polar orthorhombic (Pca21) HfO2 with Mg on 3.12% of the cation sites and compensating vacancies on 1.56% of the O sites, clamped to the polar phase's (111) plane at -1% biaxial strain, in its own lowest orientation, one quasi-random Hf31MgO63 cell by r²SCAN+rVV10 (remark: not checked against measurements) → calculated band gap (counting any defect levels) 4.20 eV
Ge-doped tetragonal ZrO2 (P42/nmc) with 6.25% of the cation sites substituted, clamped to the polar phase's (111) plane at -2% biaxial strain, in its own lowest orientation, one quasi-random Zr30Ge2O64 cell by HSE06 on r²SCAN+rVV10 geometries (remark: not checked against measurements) → calculated band gap (counting any defect levels) 5.81 eV
layered hexagonal GaN doped with 41.7 cat% Gd, held flat, stress-free, one quasi-random Ga28Gd20N48 cell by r²SCAN+rVV10 (remark: the same calculation in HSE06 missed its lab check; 4f levels left out) → calculated band gap (counting any defect levels) 1.41 eV
tetragonal (P42/nmc) HfO2 with N on 3.12% of the anion sites and F on 3.12% of the anion sites, stress-free, Hf32O60N2F2 cell by HSE06 (remark: not checked against measurements; the tetragonal cell is distorted, and is tetragonal only on average) → calculated band gap (counting any defect levels) 5.57 eV
5-ML WSe2 with AbA/BcB/AbA/CaC/AbA interlayer registry, sites lettered from the bottom, anions in capitals by optB86b-vdW (remark: not checked against measurements) → calculated band gap 1.07 eV
polar orthorhombic (Pca21) ZrO2 with Gd on 6.25% of the cation sites, Ge on 3.12% of the cation sites and compensating vacancies on 1.56% of the O sites, stress-free, one quasi-random Zr29Gd2GeO63 cell, lowest unconstrained path found for polarization reversal in 32 formula units by HSE06 on r²SCAN+rVV10 geometries (remark: 4f levels left out) → calculated band gap (at the transition state) 5.17 eV
rutile TiO2 with 1 Ti replaced by Gd and 1 by Ta in a supercell of 8 formula units, lowest arrangement found, stress-free, space group P1 by r²SCAN+rVV10 (remark: not checked against measurements; 4f levels left out) → calculated band gap 2.46 eV
P21/c monoclinic phase of HfO2 with Y dopants at 6.25% of cation sites and charge-neutralizing O vacancies at 1.56% of sites, stress-free, one quasi-random Hf30Y2O63 cell by HSE06 (remark: not checked against measurements) → calculated band gap (counting any defect levels) 5.17 eV
(Ba, Ta) co-doped monoclinic Hf0.5Zr0.5O2 (P21/c) with 6.25% Ba and 12.5% Ta on the cation sites, stress-free, one quasi-random Hf13Zr13Ta4Ba2O64 cell by r2SCAN (remark: not checked against measurements; the monoclinic phase is strongly distorted) → calculated band gap (counting any defect levels) 3.84 eV
rutile TiO2 with 4 Ti replaced by Mg and 8 by Ta in a supercell of 12 formula units, lowest arrangement found, stress-free, space group P42/mnm by r²SCAN+rVV10 (remark: not checked against measurements) → calculated band gap 3.40 eV
Co-doped tetragonal (P42/nmc) HfO2 with Co on 6.25% of cation sites and compensating vacancies on 3.12% of O sites, stress-free, one quasi-random Hf30Co2O62 cell by PBEsol (remark: not checked against measurements; the tetragonal cell is distorted, and is tetragonal only on average) → calculated band gap (counting any defect levels) 0.86 eV
polar orthorhombic (Pca21) ZrO2 with Mg on 3.12% of the cation sites and compensating vacancies on 1.56% of the O sites, (111) film at 0% biaxial strain, one quasi-random Zr31MgO63 cell by r2SCAN (remark: not checked against measurements) → calculated band gap (counting any defect levels) 4.06 eV